Simulation summary

crystal & symmetry & method & density of states at the Fermi energy [per eV per atom] \\
\hline
LaCaSr$_2$Te$_4$ & P2/m & r2SCAN+rVV10 & 0.30 \\
Zn$_6$MgCa$_2$ & P-3m1 & DFT-r2SCAN & 0.39 \\
Pd4AuGa & Cmmm & DFT-r2SCAN & 0.36 \\
AuPdZr & I4mm & DFT-r2SCAN & 0.38 \\
Cr$_4$Hf$_2$Si$_5$ & Ibam & DFT-r2SCAN & 0.46 \\
Co$_2$Mg$_3$Sm$_4$ & P2/m & DFT-r2SCAN & 0.76 \\
Ga$_3$InCa$_4$ & Pmm2 & DFT-r2SCAN & 0.42 \\
Au$_5$Mg$_4$Sb & P4/mmm & DFT-r2SCAN & 0.27 \\
Pd2InGa2 & P-3m1 & DFT-r2SCAN & 0.28 \\
Nb4Mo11B20 & Immm & DFT-r2SCAN & 0.37 \\
AgNi$_6$W & P4/mmm & DFT-r2SCAN & 0.46 \\
Al$_3$V$_4$Zr$_2$N$_3$ & C2/c & DFT-r2SCAN & 0.51 \\
CrNiTe$_4$ & C2/m & r2SCAN+rVV10 & 0.37 \\
RhNi$_3$W & P2$_1$/m & DFT-r2SCAN & 0.80 \\
Fe$_4$YSb$_2$ & P4$_2$/mnm & DFT-r2SCAN & 0.55 \\
GaIr$_4$La$_2$P$_3$ & P-4m2 & DFT-r2SCAN & 0.55 \\